monoclinic Pd2Ni2GeSi3 (#6) (using the Pt2Pd2GeSi3 cell parameters) was studied in GGA-PBEsol, where its electronic density of states near the Fermi level (within about 0.2 eV) equals 0.338 states/eV per atom.
trigonal ZnCdMg2O4 (#156) (P3m1-ordered, unlike-pair fraction 10%) was studied in SCAN (remark: doubtful: it includes the strain energy of another functional's geometry), where its heat of formation equals -2.15 eV atom⁻¹.